DFT results

SiH2(NEt2)2 adsorbed on Ru(0001), with a full layer of H in fcc hollows, coverage 0.63 per nm², intact / r2SCAN+rVV10 (remark: not checked against measurements; at best metastable, as a reacted form is lower in r2SCAN+rVV10) / E_ads (negative for stable adsorption): -1.00 eV
(101)-oriented α-cristobalite SiO2 with a single-silanol surface concentration of 4.9 × 10¹⁴ cm⁻², F atom (in F5W; bonded to W; accepting an H bond from O; one of 5 alike) of the adsorbed product of the step O-H* + WF6 → O-WF5* + HF, adsorbate coverage of 0.61 per nm² / r2SCAN ΔSCF on r2SCAN+rVV10 geometries (remark: not checked against measurements; the product may have lower forms; less sure, as electrons probably drifted into a level that the hole pulls down) / F 1s core-level shift with respect to W-bound F in gaseous WF6: -1.25 eV / final-state relaxation contribution to the F 1s chemical shift from fluorine bonded to tungsten in the free WF6 molecule: -0.80 eV
tetragonal Al3Hf (space group I4/mmm, no. 139), V_Al center, D0_22 structure / r²SCAN (remark: this method missed its lab check on diffusion in compounds) / E_f,eff (300 °C, stoichiometric composition): 2.15 eV
hafnon (HfSiO4), As_O center / G0W0@r2SCAN + r2SCAN relaxation energies (remark: an unsure finite-size correction; a charge may not be stable; the host's gap may be too narrow; not converged with the cell's size; not checked against measurements) / E(2+/3+) - E_VBM: 3.22 eV
the gas-phase reaction Sr(OEt)2 → Sr(OEt) + OEt / a collision-limit estimate on ωB97M-V//PBE0-D3(BJ) (remark: not checked against measurements) / log10 of an upper bound on the high-pressure rate constant in s⁻¹ at 200 °C: -23.9 / log10 of an upper bound on the high-pressure rate constant in s⁻¹ at 300 °C: -16.5 / log10 of an upper bound on the high-pressure rate constant in s⁻¹ at 400 °C: -11.3
cubic CaF2 (space group Fm-3m, no. 225), Y_Ca center / r2SCAN with HSE06 band edges (remark: a further charge may be stable; this method missed its lab check) / most positive thermodynamically stable charge state: 1 e / lowest value of q among the stable charge states: 0.00 e
the reactant complex of the gas-phase protolysis RhCl(CO)2 + HN(CH3)2 → Rh(N(CH3)2)(CO)2 + HCl, singlet / r2SCAN-D4//ωB97X-D3(BJ) (remark: not checked against measurements) / enthalpy relative to the separated reactants at 298 K: -173.4 kJ mol⁻¹
clean AlN(0001)-2×2 with Al adatoms, reaction GeH4(g) → GeH3* + H* (dissociative adsorption; GeH3 goes to the Al rest atom and H to the Al adatom) at an adatom and the nearest rest atom (bare Al and bare Al), 1.00 nm² cell / RPBE//r2SCAN+rVV10 (remark: not checked against measurements; one fragment hasn't reached its own site; other bonds change too; the product isn't quite the equation's) / product energy referenced to the separated reactants: -1.07 eV
SiH3SiHSiH3 adsorbed on the Cl-precovered Si-terminated C54-TiSi2(111) surface (10.3 Cl/nm²), periodic surface cell of 1.36 square nanometres / rev-vdW-DF2 (remark: the surface itself rearranges; the layer rearranges into a higher form than its reference, and a lower one may exist; an adsorbed state may be short-lived; the layer has a lower arrangement that the search missed; may include a further rebuilding of the surface) / shortest bond between an Si atom of the adsorbate and an Si atom of the surface: 2.41 Å / longest intra-adsorbate Si-H bond length: 1.50 Å / longest Si-Si bond length in the adsorbate: 2.36 Å
InF(OH)⁺ + OH + 2e⁻ channel in electron ionization of gas-phase InF(OH)2 / PBE0-D3(BJ)//ωB97X-D3(BJ) (remark: not checked against measurements) / 0 K thermochemical threshold energy: 11.66 eV
bare hexagonal La2O3(0001), surface O atom (bonded to 3 La, and to Hf of the adsorbate; 0.5 Å above the adsorbate-free surface's top heavy atom) beside the adsorbed product of the step HfCl4 → HfCl3* + Cl*, coverage 0.83 per nm² / PBEsol ΔSCF on r2SCAN+rVV10 geometries (remark: its lab check passed, but had no case like this; the product may have lower forms; a little less sure, as it converged slowly) / O 1s binding energy (referenced to the vacuum level of the adsorbate-free surface, calibrated to one measured line): 534.34 eV
hydroxylated m-ZrO2(-111) with 4.5 bridging OH/nm², bis(ethylbenzene)molybdenum adsorbed, 1.33 nm² periodic slab model / transition-state theory on HSE06-D3(BJ)//r2SCAN+rVV10 (remark: not checked against measurements) / Arrhenius activation energy of molecular desorption at 250 °C: 1.31 eV / log10 of the rate coefficient for molecular desorption in s⁻¹ at 150 °C: 2.9 / log10 of the rate coefficient for molecular desorption in s⁻¹ at 250 °C: 5.9 / log10 of the rate coefficient for molecular desorption in s⁻¹ at 350 °C: 7.9 / log10 of the rate coefficient for molecular desorption in s⁻¹ at 450 °C: 9.4